Computed values

r²SCAN run on KUVO6 (P21/c) finished: heat of formation = -2.91 eV atom⁻¹
r²SCAN run on Ca12Zn6Al (Im-3) finished: heat of formation = -0.17 eV atom⁻¹
r²SCAN run on Pd2AgAu3 (Fddd) finished: heat of formation = -0.13 eV atom⁻¹
r2SCAN+U+rVV10 run on NaAgMnBr4 (Imma) finished: heat of formation = -1.13 eV atom⁻¹